Computed values

Crystal	Space group	Theory	Remark	Result	observed
SmCoGe	#62	r2SCAN	-	density 8.42 g/cm^3; energy above the convex hull of competing phases 59 meV/atom; DOS at EF 0.66 per eV per atom	-
Cu6TaNbS8	P-4m2	r2SCAN	-	bulk modulus B 43 GPa	-
Zr₅Sb₃Se(10-12) surface	#193	r2SCAN	-	E_surf 0.99 J m-2	-
MgGa2SiN4	I-42m	G₀W₀@r2SCAN	-	calculated Eg (G0W0) 4.63 eV	-
CaMnF₆	#148	r2SCAN+U	-	density 3.13 g/cm^3; energy above the convex hull of competing phases -39 meV/atom	density 3.07 g/cm³ (LiSbF6 type, powder, X-ray density)
Ca₁₈Ga₁₇AlSe₁₈S₂₇	#156	vdW-DF-cx	-	magnetic moment per atom 0.00 Bohr magnetons per atom	-
hardystonite (Ca₂ZnSi₂O₇)	-	r2SCAN	without LO-TO splitting	maximum zone-center phonon frequency (no LO-TO splitting) 1025 1/cm	-
ordered Mg₀.₂Zn₀.₈Se	#82	r2SCAN+rVV10	-	density 4.89 g/cm^3; energy above the convex hull of competing phases 13 meV/atom; cohesive energy (E_coh) 3.15 eV atom⁻¹	-